When an O atom (bonded to 1 In, 2 Ga and 1 Zn at 1.88 to 2.18 Å) in amorphous oxide with a metal composition of In:Ga:Zn = 1:4:1 (defect-free, melt-quenched sample 8) is calculated with r2SCAN with semicore states (remark: such values missed their lab check; a learned potential made the glass), the nuclear quadrupole coupling constant C_Q of ¹⁷O is 1.66 MHz.
When the O atom (of those within 4 Å) whose 1s level changes most at interstitial H (charge -1) in amorphous indium gallium oxide with an atomic In:Ga ratio of 3:1 is calculated with r²SCAN (remark: such values missed their lab check; a learned potential made the glass; some sites may ionize in a larger cell; some sites aren't minima in HSE06; some sites include a lasting rearrangement of the glass; most sites probably have a lower form), the mean absolute nuclear quadrupole coupling constant C_Q of oxygen-17 across 34 sites is 3.83 MHz, the 34-site minimum of the magnitude of C_Q = eQV_zz/h for O-17 is 1.04 MHz, the ¹⁷O C_Q magnitude (max of 34 sites) is 6.30 MHz, the spread (1 s.d.) in the absolute value of the nuclear quadrupole coupling constant C_Q of ¹⁷O among 34 sites is 1.46 MHz, the mean abs(C_Q) of ¹⁷O bonded to 2 In and 1 Ga (8 sites) is 4.76 MHz and the ¹⁷O NQCC magnitude abs(C_Q), averaged over the 10 sites where it is bonded to 3 In is 4.09 MHz.
When the band of the symmetric W-N stretch of N bonded to two C and two W (mixed with the motion of the slab's own bonds; one mode per cell) at the reacting site after the step SiMe3(NMe2) → SiMe3* + NMe2* on W(110) with no preadsorbed species (A<sub>cell</sub> = 1.1 nm²) is calculated with PBEsol (remark: such values missed their lab check in r2SCAN+rVV10; the product may have lower forms), the vibrational frequency in the harmonic approximation is 307 1/cm.
We ran harmonic transition-state theory on RPBE//rev-vdW-DF2 on CH<sub>2</sub>C(O)CCHC* → CHC(O)CCHC* + H* on Ir(100) and found that its log10(k<sub>f</sub>/s⁻¹) at 200 °C is 12.3, its log10(k<sub>f</sub>/s⁻¹) at 300 °C is 12.6, its log10(k<sub>f</sub>/s⁻¹) at 400 °C is 12.8 and its log10 of the backward rate constant in site⁻¹ s⁻¹ at 300 °C and unit coverages is 6.6.
When gaseous OSiMe3 (name: trimethylsiloxyl radical) is calculated with G0W0@ωB97X-D3(BJ)//ωB97X-D3(BJ) (remark: not checked against measurements), the IE of occupied level 19, numbered from the top with degenerate levels merged is 30.4 eV.
When the reaction O-Al(iBu)2* + NH3 → O-Al(iBu)(NH2)* + isobutane (co-reactant's ligand exchange; following O-H* + Al(iBu)3 → O-Al(iBu)2* + isobutane; the grafted Al is bonded to one O and one OH of the surface) on α-cristobalite SiO<sub>2</sub>(101) at a hydroxyl coverage of 4.9 nm⁻² (one OH per silanol Si) (lateral cell size 1.63 nm²) is calculated with transition-state theory on RPBE//r2SCAN+rVV10 (remark: r2SCAN+rVV10 missed its lab check on barriers; a barrierless path may exist), the base-10 log of the elementary-step rate constant, in s⁻¹, from the adsorbed initial state at 400 °C is 6.7.
We ran RPBE-D3//r2SCAN+rVV10 on acetic acid adsorbed on bare 4H-SiC(11-20) (coverage 0.93 per nm², intact) (remark: the same calculation in r2SCAN+rVV10 missed its lab check; at best metastable, as a reacted form is lower in r2SCAN+rVV10) and found that its adsorption energy, defined as E(adsorbate/surface) − E(surface) − E(free adsorbate) is -1.85 eV.
We ran optB86b-vdW on r2SCAN geometries on Ca diffusion by exchange with a vacancy in titanium carbide (TiC) (space group Fm-3m) (substitutional on the Ti site, paired with a Ti vacancy, chemical potentials limited by the elemental phases or spontaneous vacancy formation, competing compounds neglected) (remark: the same calculation in r2SCAN missed its lab check; an upper bound; a lower path may be missing; diffusion in real samples may be far faster) and found that its diffusion activation energy at the equilibrium vacancy concentration under Ti-rich conditions is 8.08 eV and its diffusion activation energy at the equilibrium vacancy concentration under C-rich conditions is 7.22 eV.
When an ordered monolayer of the carboxylic acid C7H5F9O2 (R-COOH → RCOO* + ½ H2, R = 1H,1H,2H,2H-perfluorohexyl) on bare (111)-oriented nickel surface is calculated with r2SCAN+rVV10 on rev-vdW-DF2 geometries (remark: not checked against measurements; a small difference, which magnifies errors), the reaction energy per additional molecule as coverage goes from 2.40 to 2.75 nm⁻² (negative if favourable) is -1.1 eV and the reaction energy per additional molecule as coverage goes from 2.75 to 3.21 nm⁻² (negative if favourable) is -1.8 eV.
We ran r2SCAN+rVV10 on a single platinum atom on the (111) face of gold (remark: this method missed its lab check on barriers) and found that its ΔE<sub>hop</sub>, easy direction is 0.168 eV.
When the etch step *GaF + HF(g) → *GaF-F + H (on 1 As) (HF splitting its H-F bond; once the site has reacted with 1 HF) on pristine GaAs(110) (1.35 nm² slab model) is calculated with HSE06-D3(BJ)//r2SCAN+rVV10 (remark: not checked against measurements; other bonds change too; the product isn't quite the equation's), the reaction energy ΔE<sub>r</sub> (product relative to isolated reactants) is -0.54 eV.
We ran r2SCAN ΔSCF on r2SCAN+rVV10 geometries on a C atom (in C2H2; bonded to H and C, and to Ge of the surface) of reacted C2H2 (inserted into a surface Ge-Si bond) on (2×1)-reconstructed Si<sub>0.5</sub>Ge<sub>0.5</sub>(100) with each dimer atom capped by a single H (θ = 0.82 nm⁻²) (remark: not checked against measurements; one random arrangement of the alloy; other products may be lower; less sure, as electrons probably drifted into a level that the hole pulls down) and found that its C 1s CLS vs. gaseous C<sub>2</sub>H<sub>2</sub> (C site bonded to H and C) is -2.87 eV and its final-state term of the C 1s core-level binding energy shift relative to the free C<sub>2</sub>H<sub>2</sub> molecule, C bonded to H and C is -3.47 eV.
We ran HSE06 on the complex formed by a Nb dopant on a Zr site and a Ge dopant on a Zr site in monoclinic ZrO<sub>2</sub> (space group P2<sub>1</sub>/c) (charge -2, spin 1/2, about C1 symmetry, nucleus: O with 1 Nb at 2.15 Å and 3 Zr at 2.17 to 2.28 Å, 2.15 Å from the atom with the most spin) and found that its ¹⁷O isotropic hyperfine coupling constant is 1.56 MHz, its anisotropic ¹⁷O hyperfine coupling constant b (A∥ = a + 2b) is -3.25 MHz, its ¹⁷O nuclear quadrupole coupling e²Qq/h is -1.07 MHz, its η is 0.71, its spin-up minus spin-down electron count in the atom's Voronoi cell is 0.027 electrons and its PAW-sphere p spin population of the atom is 0.005 electrons.
We ran HSE06 on r2SCAN geometries on an In atom (neighbours O at 2.05, 2.08 and 2.13 Å; nearest metal Zn at 3.13 Å; 3.08 Å from the defect) with the most spin in its sphere at an O vacancy holding one H (charge 0; as H on metal; the missing O was bonded to 2 In and 2 Zn; nearest metals Zn at 1.8 Å, Zn at 2.1 Å, In at 2.5 Å, In at 2.8 Å and In at 3.1 Å) in amorphous indium zinc oxide with an atomic In:Zn ratio of 2:1 (remark: a learned potential made the glass; it may ionize in a larger cell; this form is never the stable one in HSE06) and found that its atomic s spin population ρ<sub>s</sub> in the PAW sphere is 0.150 electrons, its atomic p spin population (PAW sphere) is 0.071 electrons and its d-orbital spin population in the atom's PAW sphere is 0.010 electrons.
We ran r2SCAN molecular dynamics on the recoil ejection of O from the surface of initially bare cubic TaN(100), then modified (added O: 5.2 per nm²) (topmost O, bonded to 2 Ta atoms of the slab, initial velocity along the outward normal, 0.77 nm² supercell, T = 0 K) (remark: not checked against measurements; r2SCAN probably overstates the slab's magnetism) and found that its threshold recoil energy E<sub>th</sub> is 8.62 eV and its threshold recoil energy / frozen-atom removal energy is 1.07.
We ran HSE06 on Zn on Si's site near the interface of amorphous SiO2 on amorphous InGaZnO4 (model 2) (1.6 Å into the amorphous SiO2 from interface 2, at a site bonded to 4 O) (remark: one site in one model; a metastable level; includes a wider rearrangement of the stack; not converged with the cell's size; this method missed its lab check; includes rebonding) and found that its ε<sub>vert</sub>(-1→-2) − E<sub>VBM</sub>(a-InGaZnO<sub>4</sub>) is 2.42 eV, its E<sub>relax</sub> after vertical transition (-1 → -2) is 1.48 eV and its mass-weighted distortion ΔQ (-1/-2) is 6.6 amu^½ Å.
When the reaction N-H* + N-Ta(NH2)4* → (N)2Ta(NH2)3* + NH3 (condensation; following N-H* + TaCl5 → N-TaCl4* + HCl and then N-TaCl4* + NH3 → N-TaCl3(NH2)* + HCl and then N-TaCl3(NH2)* + NH3 → N-TaCl2(NH2)2* + HCl and then N-TaCl2(NH2)2* + NH3 → N-TaCl(NH2)3* + HCl and then N-TaCl(NH2)3* + NH3 → N-Ta(NH2)4* + HCl; the grafted Ta is bonded to one N of the surface) on AlN(10-10) with NH<sub>2</sub> on every surface Al and H on every surface N, one per atom (lateral cell area of 0.93 nm²) is calculated with RPBE//r2SCAN+rVV10 (remark: not checked against measurements; a surface group had already gained or lost an atom, unlike in the equation; the initial surface has a lower form; the starting fragment isn't quite the equation's), the ΔE to the non-interacting products (reaction energy) is 0.34 eV, the E<sub>rxn</sub> to the isolated products, best site sampled is -0.47 eV and the ΔE<sub>r</sub> to the adsorbed product state, prior to desorption is 0.06 eV.
When an O atom (bonded to 4 In; 3.35 Å from the defect) (the higher in shift of 2 such) at an O vacancy with one H 3.7 Å away (charge -1; as H on metal; the missing O was bonded to 3 In; the metals nearest to the vacant site are In at 1.9 Å, In at 2.0 Å, In at 2.4 Å, In at 2.7 Å and Zn at 4.0 Å) in amorphous indium zinc oxide with an atomic In:Zn ratio of 5:1 is calculated with r²SCAN (remark: not checked against measurements; a learned potential made the glass; the structure isn't a minimum in HSE06; it may ionize in a larger cell; metals trap two of the electrons, and in HSE06 such forms are almost never as stable as charge +1; without the cell's charged background, about 0.2 eV higher per unit of positive charge; with the core hole its sign may differ), the initial-state ΔBE(O 1s) vs. the O mean in the defect-free film is 0.41 eV and the initial-state contribution to the O 1s binding energy shift, referenced to the same atom with no defect present is -0.23 eV.
When Si<sub>2</sub>H<sub>6</sub>* → SiH<sub>3</sub>SiH<sub>2</sub>* + H* on acac-precovered Mo(110) (2.3 acac/nm²) (1.75 nm² cell, acac: acetylacetonate) is calculated with optB88-vdW//rev-vdW-DF2 (remark: the same calculation in rev-vdW-DF2 missed its lab check on clean surfaces' barriers; it may split as it lands; the layer has a lower arrangement that the search missed; further bonds break past the saddle), the barrier height from the adsorbed reactant to the transition state is 0.03 eV.
We ran HSE06 on an Al interstitial in alpha-Ga<sub>2</sub>O<sub>3</sub> (space group R-3c) (in the q = +3 charge state) and found that its minimum principal value of the onsite force-constant tensor Φ<sub>ii</sub> of the aluminum atom is 19.7 eV/Å², its Al self-force constant in the principal direction of intermediate stiffness is 19.7 eV/Å² and its Al self-force constant along the stiffest principal axis is 33.5 eV/Å².
We ran transition-state theory with Eckart tunneling on r2SCAN-D4//ωB97X-D3(BJ) on the ligand redistribution ReCl<sub>5</sub>(g) + SiH(CH<sub>3</sub>)<sub>3</sub>(g) → ReHCl<sub>4</sub>(g) + SiCl(CH<sub>3</sub>)<sub>3</sub>(g) (remark: not checked against measurements; strong spin-orbit coupling is left out) and found that its decadic logarithm of the reaction rate constant in cm³ per molecule per second at 100 °C in the high-pressure limit is -17.1, its decadic logarithm of the reaction rate constant in cm³ per molecule per second at 200 °C in the high-pressure limit is -16.6, its decadic logarithm of the reaction rate constant in cm³ per molecule per second at 300 °C in the high-pressure limit is -16.3 and its decadic logarithm of the reaction rate constant in cm³ per molecule per second at 400 °C in the high-pressure limit is -16.0.
When initially clean Ag(111) after adsorption of 20.8 H atoms per nm² (A = 0.86 nm² per surface cell) is calculated with r2SCAN+rVV10 (remark: a rebuilt layer, which a real surface needn't reach), the no. of broken back bonds (whole cell) is 21.
When rock-salt CaO with 1 Zn for Ca in 16 formula units (stress-free, space group I4mm, pseudocubic axes a ≤ b ≤ c) is calculated with r2SCAN+rVV10 (remark: not checked against measurements; functionals give different space groups; includes local shifts around the defects), the polar displacement parallel to a averaged over calcium sites is 0.000 Å, the average polar displacement of Ca along b is 0.000 Å, the average c-axis polar displacement of calcium atoms is 0.001 Å and the P<sub>ion</sub> (formal charges) is 0.3 μC/cm2.
We ran r²SCAN on a Cr dopant on a Ga site in CuAu-I ordered InGaAs<sub>2</sub> (N↑ − N↓ equivalent to 3 μB at q = 0 and 4 μB at q = -1) (remark: one charge would lose its carrier to a band; from an extrapolated curve; such barriers missed their lab check, and real ones can be far lower) and found that its classical electron capture barrier at charge 0 from the configuration coordinate diagram is 0.18 eV and its classical barrier for hole capture at charge state -1 (configuration-coordinate diagram) is 0.25 eV.